First-principles data

r²SCAN predicts that Ba$_{5}$Co$_{2}$N$_{4}$ (P4/ncc) has a total magnetic moment per atom of 0.4 Bohr magnetons per atom. vdW-DF-cx gives 3R-TaS2 (R3m) a ΔE$_{f}$ of -1.1 eV per atom. As measured, TaS2 (phase not stated) has a formation enthalpy of -354 kJ/mol (298.15 K). r²SCAN gives the (01-12) surface of ordered CaSn$_{0.5}$Ge$_{0.5}$O$_{3}$ (R3) a specific surface energy of 1.0 J/m2. r²SCAN gives CsAu2In3 (P-3m1) a bulk elastic modulus of 31 GPa. r²SCAN gives LaZn$_{2}$ (P6$_{3}$/mmc) a bulk elastic modulus of 60 GPa. r²SCAN gives Hf$_{2}$O$_{9}$Ta$_{2}$ (Pma2) a calculated density of 7.91 g/cm³, an energy above the convex hull of competing phases of 29 meV per atom and a cohesive energy of 7.56 eV per atom. r²SCAN predicts that TeSe (P4/nmm) (wavelength: 633, thickness: 10) has an a* of 21, a CIELAB b* of -14, a C* of 25, a flat-surface solar absorptance of 31 %, a luminous transmittance in daylight (10 nm film) of 40 % and a width of the energy window where the principal components of Re ε differ in sign of 1.44 eV. r2SCAN, Reuss's bound at 300 K predicts that chalcopyrite As$_{2}$CdSi has a bulk modulus in the Reuss approximation at room temperature from the r2SCAN meta-GGA of 66.3 GPa. r²SCAN gives O$_{4}$ScTa (P-42$_{1}$m) a static dielectric constant of 35. r²SCAN gives the Ge2 In1 Tb2(301) surface (P4/mbm) a specific surface energy of 1.0 J/m2. DD-r2SCANH with spin-orbit coupling gives MoNb$_{2}$O$_{8}$ (P2$_{1}$/c) a DD-r2SCANH minimum direct gap minus fundamental gap of 0.00 eV. AMSET (on r2SCAN's bands) predicts that As$_{12}$Ge$_{5}$SiZn$_{6}$ (I-4) has a μ$_{e}$ in the photodiode of 9855.7 cm²/(V s) and a μ$_{h}$ (photodiode) of 685.8 cm²/(V s).